Computed values

reactant complex for the gas-phase reaction of MoOF₄ with Si(OH)(OSiH₃)₃ to form Mo(OSi(OSiH₃)₃)(OH)F₄, singlet; second reactant: a molecular model of a lone silanol; surface modeled: silica; r²SCAN-D4//ωB97X-D3(BJ) (remark: not checked against measurements); enthalpy relative to the separated reactants at 298 K -31.9 kJ mol⁻¹
MoF₂* + H* -> MoF* + HF* on Mo (110); rev-vdW-DF2 (remark: this method missed its lab check; a lower path, on which other bonds change too, may exist); activation barrier with respect to the separately adsorbed reactants 2.25 eV
clean ruthenium (0001) surface, MoO2Cl2 adsorbed on a full inhibitor layer of ethanol (bound by EtOH → C2H5O* + ½ H2; 5.7 per nm²), 1.57 nm² surface unit cell, gas-phase pressure of 10 Pa; transition-state theory on rev-vdW-DF2//r²SCAN+rVV10 (remark: not checked against measurements; the adsorbed precursor is ionized, so this holds only at about one per cell; with estimated vibrations); log10 of the equilibrium fractional coverage of the molecular (non-dissociated) precursor state at 400 °C, ignoring its reactions -8.5
graphite cut parallel to the (0001) plane, one impact of a neutral 56 eV Ar atom, incident along the normal, aimed at a point 0.1 Å from the highest C atom, on a line that passes 0.10 Å from C at the top and 1.36 Å from C at the top, slab at 0 K; r²SCAN molecular dynamics (remark: not checked against measurements; the whole top sheet rose, which only so small a cell allows; one trajectory, not a mean); residual broken-bond count in the slab 0.00